First-principles data

compound  case  functional  remark  result
OH-terminated amorphous HfO$_2$ (6.7 OH nm⁻²)  tris(methylcyclopentadienyl)yttrium adsorbed on a full inhibitor layer of aniline (bound by aniline + OH* → C6H6N* + H2O; 4.2 per nm²), less one molecule per cell,, supercell area of 1.19 nm²  transition-state theory on optB88-vdW//r2SCAN+rVV10  not checked against measurements; one patch of a glass that a learned potential made; with estimated vibrations  E$_a$(molecular desorption, 250 °C) in the Arrhenius rate law 1.12 eV; log10 of the rate coefficient for molecular desorption in s⁻¹ at 150 °C 4.9; log10 of the rate coefficient for molecular desorption in s⁻¹ at 250 °C 7.5; log10 of the rate coefficient for molecular desorption in s⁻¹ at 350 °C 9.2
clean (111) surface of copper  reaction HfCl4 → HfCl4* (between the inhibitors) at a full inhibitor layer of phenylphosphonic acid (bound by PhPO3H2 → PC6H6O3* + ½ H2; 4.7 per nm²), less one molecule per cell,, supercell area of 1.48 nm²  r2SCAN+rVV10  not checked against measurements; the inhibitors move aside, over an unknown barrier  energy of the adsorbed products relative to the separated reactants -2.24 eV
bare TiN(100)  reaction C4H10N* → C4H8 + NH2* at a full inhibitor layer of butylamine (bound by BuNH2 → C4H10N* + ½ H2; 5.6 per nm²), 1.78 nm² cell  r2SCAN+rVV10  -  d_H-N (new bond, product state) 1.01 Å
bare W(110)  reaction Al(iBu)3 → Al(iBu)2* + iBu* (Al(iBu)3 = triisobutylaluminium) at a full inhibitor layer of (dimethylamino)trimethylsilane (bound by SiMe3(NMe2) → SiC5H14N* + ½ H2; 2.0 per nm²), less one molecule per cell,, 1.48 nm² cell  optB88-vdW//r2SCAN+rVV10  not checked against measurements; from a constrained structure, not a true saddle  ΔE‡ relative to the separated reactants -1.80 eV; TS energy on the inhibited surface relative to that on the uninhibited surface, each at its best site 0.75 eV
OH-terminated amorphous SiO$_2$ (4.1 OH nm⁻²)  tetrakis(dimethylamido)hafnium adsorbed on a full inhibitor layer of (dimethylamino)dimethyl(octyl)silane (bound by SiMe2(nOct)(NMe2) + H* → SiC10H23* + C2H7N; 2.8 per nm²), less one molecule per cell,, 10 Pa gas pressure, 1.45 nm² cell  transition-state theory on rev-vdW-DF2//r2SCAN+rVV10  not checked against measurements; a better pose may have been missed; one patch of a glass that a learned potential made; the reference layer relaxed to a lower form; the slab has a lower form; with estimated vibrations  log10 of the equilibrium fractional coverage by the intact molecule at 250 °C, ignoring reactions -8.8
clean (0001) surface of ruthenium  dimethylbis(methylcyclopentadienyl)hafnium adsorbed on a full inhibitor layer of butanethiol (bound by BuSH → C4H9S* + ½ H2; 5.7 per nm²), less one molecule per cell,, 10 Pa gas pressure, 1.57 nm² cell  transition-state theory on r2SCAN+rVV10  not checked against measurements; with estimated vibrations  log10 of the equilibrium fractional coverage by the intact molecule at 250 °C, ignoring reactions -8.6